Crystal; Symmetry; Functional; Result
PtCoO2; R-3m; GGA-PBEsol; bulk modulus K 268 GPa
orthorhombic Ag₂TeS; Cmc2₁, no. 36; DFT-LDA; E_f 0.0 eV/atom